First-principles data

## NiGaF6 (R-3), Ge substituting for Ga, 1 in 4
r2SCAN results
remark: doubtful
substitutional energy: -1.21 eV

## Sn3Ge5SeTe7 (P1), substitutional Ga impurity at the Ge site (site 5 of 5), 1 out of 10
PBEsol results
substitutional energy: -0.22 eV